## CsKLi2O2 (Cm)
MACE-MPA-0 (machine-learned potential) results
isotropic shear modulus μ (Hill approximation): 8.69 GPa
E_VRH: 23.53 GPa
Poisson's ratio from the Hill-averaged bulk and shear moduli: 0.353
aggregate compressional wave velocity V_P: 3.475 km/s
transverse acoustic velocity v_T in polycrystalline form: 1.655 km/s
Debye temperature Θ_D from the average sound velocity: 207.7 K